{"compound": "gas-phase reaction C6H6 → cyclo[CCCHCHCHCH] + H2", "method": "ωB97M(2)//PBE0-D3(BJ)", "remark": "not checked against measurements", "enthalpy change for the reaction at 298 K [kJ mol⁻¹]": 395.3}
{"compound": "gas-phase reaction Rh(CH2CHCHCH2)Cp → Rh(CH2CHCHCH2) + Cp", "method": "r2SCAN-D4//PBE0-D3(BJ)", "remark": "not checked against measurements", "enthalpy change for the reaction at 298 K [kJ mol⁻¹]": 433.1}
{"compound": "the gas-phase reaction Se(SiMe3)2 + HF → Se(SiMe3)F + SiHMe3", "method": "PBE0-D3(BJ)", "remark": "not checked against measurements", "ΔH(298 K) of reaction [kJ mol⁻¹]": 199.5, "reaction entropy change at 298 K, 1 bar [J/(mol K)]": 42}
{"compound": "the gas-phase reaction Nb((CH3)3CN)(N(CH3)2)3 → NbH((CH3)3CN)(N(CH3)2)2 + CH3NCH2", "method": "RPBE//PBE0-D3(BJ)", "remark": "not checked against measurements", "enthalpy change for the reaction at 298 K [kJ mol⁻¹]": 130.7}
{"compound": "gas-phase reaction Al(CH3)3 + Si(NH2)(OSiH3)3 → Al(CH3)2(NH2) + Si(CH3)(OSiH3)3", "system": "second reactant: a molecular model of an amino group on oxide; surface modeled: silicon oxynitride", "method": "r2SCAN-D4//ωB97X-D3(BJ)", "remark": "not checked against measurements", "molar reaction enthalpy ΔrH at T = 298 K [kJ mol⁻¹]": -41.0}
{"compound": "gas-phase reaction Cu(hfac)(vtms) → Cu(vtms) + hfac", "system": "hfac: hexafluoroacetylacetonate, vtms: vinyltrimethylsilane, SiC5H12", "method": "rev-vdW-DF2//PBE0-D3(BJ)", "remark": "not checked against measurements", "enthalpy change for the reaction at 298 K [kJ mol⁻¹]": 487.9}
{"compound": "gas-phase reaction WCl6 + N2H4 → W(NH2NH)Cl5 + HCl", "method": "CCSD(T)//ωB97X-D3(BJ)", "remark": "the same calculation in ωB97M-V missed its lab check on transition metals' reaction enthalpies", "molar reaction enthalpy ΔrH at T = 298 K [kJ mol⁻¹]": -69.7}
{"compound": "the gas-phase silylation Al(CH3)2Cl + SiHCl3 → Al(SiCl3)(CH3)Cl + CH4", "method": "PW6B95-D3(BJ)//ωB97X-D3(BJ)", "remark": "not checked against measurements", "molar reaction enthalpy ΔrH at T = 298 K [kJ mol⁻¹]": -9.4}